When Sb replacing S (SbS) in Zn4SeS3 (P-43m, no. 215) (an ordered alloy) is calculated with DD-RSH-CAM (remark: this charge state isn't settled), the nearest-neighbour Sb–S distance, charge state +5 is 2.48 Å, the off-center distance of the Sb dopant, charge state +5 is 1.86 Å, the nearest-neighbour Sb–Se distance, charge state +2 is 2.71 Å, the off-center distance of the Sb dopant, charge state +2 is 0.44 Å, the nearest-neighbour Sb–Zn distance, charge state +1 is 2.68 Å and the off-center distance of the Sb dopant, charge state +1 is 0.00 Å.